| formula | theory | remark | BDE(0 K) [eV] |
|---|---|---|---|
| reaction SnH₃(OH)(g) → SnH₂(OH)(g) + H(g) | B2GP-PLYP-D3(BJ)//ωB97X-D3(BJ) | not checked against measurements | 3.07 |
| gas-phase dissociation Mo(NtBu)F2 → MoF2 + NtBu | B2GP-PLYP-D3(BJ)//ωB97X-D3(BJ) | not checked against measurements | 5.17 |
| the gas-phase dissociation Ir(O2CH) → Ir + O2CH | ωB97M-V//ωB97X-D3(BJ) | not checked against measurements; a ground state's spin is unsure | 3.31 |
| gas-phase atomization of BeCl to Be + Cl | ωB97M-V//ωB97X-D3(BJ) | not checked against measurements | 3.85 |
| reaction SiOBr₂(g) → SiOBr(g) + Br(g) | r2SCAN-D4//ωB97X-D3(BJ) | not checked against measurements | 3.51 |
| the gas-phase dissociation Mg(vinyl)Cl → MgCl + C2H3 | ωB97M-V//ωB97X-D3(BJ) | not checked against measurements | 3.12 |
| gas-phase dissociation SiMe2(SiH3) → SiMe(SiH3) + CH3 | ωB97M-V//ωB97X-D3(BJ) | not checked against measurements | 2.75 |
| the gas-phase dissociation AlH(OiPr) → Al(OiPr) + H | B2GP-PLYP-D3(BJ)//ωB97X-D3(BJ) | not checked against measurements | 1.41 |